DFT results

formula	space group	case	method	remark	result
ZB gallium arsenide	-	lanthanum interstitial defect, in the lowest-energy configuration along its migration path	PBEsol	the same calculation in r2SCAN missed its lab check	isotropic elastic dipole in charge state +3 with the Fermi level at the VBM (positive for lattice expansion) 20.2 eV
wurtzite AlN	P63mc	Ag on Al's site, charge -2, atom: Al with 4 N at 1.80 to 1.91 Å, 3.1 Å from the defect	r2SCAN	-	ground-state partial charge on aluminum from Bader analysis 2.40 e; change in Al Bader charge relative to the perfect crystal 0.00 e